Calculated properties

We ran CCSD(T) with measured sublimation enthalpies and rev-vdW-DF2's formation energy of the solid on the reaction Ru(chd)(CO)3(g) + Al(CH3)3(g) → RuAl(s) + C6H6(g) + 1/4 C2H4(g) + 3 CO(g) + 5/2 CH4(g) (chd: 1,3-cyclohexadiene) and found that its ΔrH(298 K) is -0.90 eV.
When N(CH3)2 adsorbed on Al-terminated Al3Ta(110) precovered with 8.6 O per nm² (slab area 1.4 × 10⁻¹⁴ cm² per cell) is calculated with rev-vdW-DF2 (remark: the surface itself rearranges; the layer rearranges into a lower form than its reference; the search may have missed a lower arrangement of the layer), the nearest surface Al distance from adsorbate N is 1.97 Å, the largest C-H bond length inside the adsorbate is 1.10 Å and the carbon–nitrogen bond length in the adsorbate is 1.49 Å.